First-principles data

Q: What does harmonic transition-state theory on RPBE//rev-vdW-DF2 give for the reaction NH3* + I* → NH2* + HI* on Si-terminated tetragonal MoSi2(112)?
A: The common logarithm of the rate constant of the back reaction in s⁻¹ per site, at 300 °C and unit coverages is 12.2.

Q: What does harmonic transition-state theory on RPBE//rev-vdW-DF2 give for the reaction of adsorbed N2H4 with adsorbed F to produce adsorbed NH2NH and HF on the Mo/N-terminated (001) surface of β-Mo2N?
A: The common logarithm of the rate constant of the back reaction in s⁻¹ per site, at 300 °C and unit coverages is 9.9.

Task: estimate the harmonic transition-state theory on RPBE//rev-vdW-DF2 result for the reaction SiCl2OCH(CH2N(CH3)2)(CH3)* → dmap* + SiCl2* on Ni/Si-terminated NiSi(010) (axes b < a < c) (dmap: 1-dimethylamino-2-propoxide).
Answer: common logarithm of the rate constant of the back reaction in s⁻¹ per site, at 300 °C and unit coverages 5.7

Task: estimate the harmonic transition-state theory on optB88-vdW//rev-vdW-DF2 result for the elementary step WO(OH)Cl2* + * → WO2Cl2* + H* on W(110) (remark: the same calculation in rev-vdW-DF2 missed its lab check on barriers; a pose with a barely broken bond is lower).
Answer: common logarithm of the rate constant of the back reaction in s⁻¹ per site, at 300 °C and unit coverages 1.4

Q: What does harmonic transition-state theory on rev-vdW-DF2 give for the reaction H2O* + F* → HF* + OH* on Cu(111) (remark: this method missed its lab check on barriers)?
A: The common logarithm of the rate constant of the back reaction in s⁻¹ per site, at 300 °C and unit coverages is 12.4.

Q: What does harmonic transition-state theory on RPBE//rev-vdW-DF2 give for the reaction Cu(P(CH3)3)(acac)* → Cu(acac)* + P(CH3)3* on Al-terminated θ-CuAl2(001) (acac: acetylacetonate) (remark: the surface itself rearranges; the barrier may be far too high, as the path may not begin at the reactant's lowest pose)?
A: The common logarithm of the rate constant of the back reaction in s⁻¹ per site, at 300 °C and unit coverages is 6.5.

Q: What does harmonic transition-state theory on RPBE//rev-vdW-DF2 give for the surface reaction PO(ads) → O(ads) + P(ads) on Si-terminated NbSi2(10-12) (remark: the surface itself rearranges)?
A: The common logarithm of the rate constant of the back reaction in s⁻¹ per site, at 300 °C and unit coverages is -1.8.

Q: What does harmonic transition-state theory on optB88-vdW//rev-vdW-DF2 give for the step Co(CH3N(CH3)CH2CHN(CH3)CH3)* → Co* + CH3N(CH3)CH2CHN(CH3)CH3* on the Al/Co-terminated CoAl(110) surface (remark: the same calculation in rev-vdW-DF2 missed its lab check on barriers; the program warned about an electronic state)?
A: The common logarithm of the rate constant of the back reaction in s⁻¹ per site, at 300 °C and unit coverages is 2.4.

Q: What does harmonic transition-state theory on RPBE//rev-vdW-DF2 give for conversion of the ring species cyclo[CH(CH3)CH2CH2CH2CH2]* to cyclo[C(CH3)CH2CH2CH2CH2]* with release of H* onto Pt(111)?
A: The common logarithm of the rate constant of the back reaction in s⁻¹ per site, at 300 °C and unit coverages is 6.7 and the log10 of the reactive sticking coefficient at 300 °C is -16.7.

Task: estimate the harmonic transition-state theory on optB88-vdW//rev-vdW-DF2 result for the reaction Al(EtCp)Cl* → Al(EtCp)* + Cl* on Al-terminated RuAl(100) (remark: the same calculation in rev-vdW-DF2 missed its lab check on barriers; a lower minimum than the products' lies just after the saddle).
Answer: common logarithm of the rate constant of the back reaction in s⁻¹ per site, at 300 °C and unit coverages 12.5

Task: estimate the harmonic transition-state theory on r²SCAN+rVV10//rev-vdW-DF2 result for H2* + Cl* → HCl* + H* on Ru(0001) predosed to 6.9 Cl per nm² (A = 1.02 nm²) (remark: the same calculation in rev-vdW-DF2 missed its lab check on clean surfaces' barriers; an adsorbed state may be short-lived).
Answer: common logarithm of the rate constant of the back reaction in s⁻¹ per site, at 300 °C and unit coverages 4.4

Q: What does harmonic transition-state theory on RPBE//rev-vdW-DF2 give for scission of surface-bound Al(CH3)3F into surface-bound Al(CH3)2F and CH3 on the Al/Ir termination of IrAl(110) (remark: no saddle was found on the path)?
A: The common logarithm of the rate constant of the back reaction in s⁻¹ per site, at 300 °C and unit coverages is 6.1.